HfPtSe2Te2 (space group Pm)
functional: PBE+D3(BJ)
electronic DOS in a window of about ±0.2 eV centered on the Fermi energy: 0.246 states/eV per atom

GST124 (space group R-3m), +2% [1-100] uniaxial strain
functional: GGA-PBEsol
remark: doubtful
electronic DOS in a window of about ±0.2 eV centered on the Fermi energy: 0.339 states/eV per atom

NbCu2 (space group P6_422), pressurized to 1.5 GPa
functional: GGA-PBEsol
electronic DOS in a window of about ±0.2 eV centered on the Fermi energy: 0.672 states/eV per atom

FeB4 (space group Pnnm), -2.4% biaxial strain in the (100) plane
functional: SCAN
electronic DOS in a window of about ±0.2 eV centered on the Fermi energy: 0.296 states/eV per atom
strain-induced change in total energy: 18.60 meV per atom
half-trace of the in-plane stress tensor (compression negative): -17.19 GPa

YNi2Si2 (space group I4/mmm), +1.6% strain along the [100] axis, no transverse cell relaxation
functional: LDA
electronic DOS in a window of about ±0.2 eV centered on the Fermi energy: 0.606 states/eV per atom

Ta2GaC MAX phase, +0.5% [0001] uniaxial strain
functional: GGA-PBE
electronic DOS in a window of about ±0.2 eV centered on the Fermi energy: 0.392 states/eV per atom
strain-induced change in total energy: 0.165 meV per atom
uniaxial tensile stress (negative in compression): 1.001 GPa

TiMoTe4, sheet
functional: GGA-PBE
electronic DOS in a window of about ±0.2 eV centered on the Fermi energy: 0.681 states/eV per atom

ZnIn2 (space group I4/mcm), +2.4% uniaxial strain along [001]
functional: PBE+D3(BJ)
electronic DOS in a window of about ±0.2 eV centered on the Fermi energy: 0.400 states/eV per atom

Co2CO (space group P-6m2)
functional: WC
electronic DOS in a window of about ±0.2 eV centered on the Fermi energy: 0.981 states/eV per atom
average electron speed at the Fermi level: 1.618 10⁵ m/s
electron spin polarization in an energy window around EF: -84.36 %
maximum local spin moment: 0.976 Bohr magnetons

Co2PdPtCu4 (space group P4mm)
functional: LDA
electronic DOS in a window of about ±0.2 eV centered on the Fermi energy: 0.794 states/eV per atom
electron spin polarization in an energy window around EF: -52.31 %
maximum local spin moment: 1.707 Bohr magnetons

silver (space group Fm-3m), pressurized to 9 GPa
functional: GGA-PBEsol
electronic DOS in a window of about ±0.2 eV centered on the Fermi energy: 0.251 states/eV per atom
average electron speed at the Fermi level: 14.52 10⁵ m/s
melting temperature Tm: 1646 K
expt.: Ag (Fm-3m) at ambient pressure: melting point 961 °C (>99% pure)

hcp indium (space group P6_3/mmc)
functional: r²SCAN
electronic DOS in a window of about ±0.2 eV centered on the Fermi energy: 0.445 states/eV per atom
average electron speed at the Fermi level: 14.40 10⁵ m/s

gamma-Nb4N3, (001)-plane biaxial strain: +3%
functional: PW91
electronic DOS in a window of about ±0.2 eV centered on the Fermi energy: 0.432 states/eV per atom

Mg4PbP2Sb2 (space group P4/mmm)
functional: r²SCAN
electronic DOS in a window of about ±0.2 eV centered on the Fermi energy: 0.582 states/eV per atom

HfMoN2 (space group P-6m2), pressurized to 12 GPa
functional: GGA-PBEsol
electronic DOS in a window of about ±0.2 eV centered on the Fermi energy: 0.274 states/eV per atom
average electron speed at the Fermi level: 2.688 10⁵ m/s

RuCoNiSi6 (space group P3m1), -1.5% [0001] uniaxial strain
functional: vdW-DF-C09
electronic DOS in a window of about ±0.2 eV centered on the Fermi energy: 0.370 states/eV per atom